Simulation summary

Compound & System & Method & Remark & n-type Schottky barrier with polarisation pointing away from the interface [eV] & Conduction-band offset from the electrode Fermi level (P toward the interface) [eV] & Hole Schottky barrier height with polarization pointing away from the interface [eV] & Hole barrier height for polarization directed toward the interface [eV] \\
\hline
ferroelectric o-phase (Pca21) Hf$_{0.5}$Zr$_{0.5}$O$_{2}$ (001) layer between two grounded Ti-terminated TiN (111) contacts & 8 cation planes thick, ordered alloy, rock-salt TiN strained to fit the film, abrupt single-domain model, polarization counted from cubic fluorite, with Zr in place of all the outermost cations at its top interface, polarized toward the top interface & PBEsol on r²SCAN+rVV10 geometries & the same calculation in HSE06 missed its lab check; electrons in the film probably pin an interface's barrier & 0.70 & 0.32 & 3.33 & 3.71 \\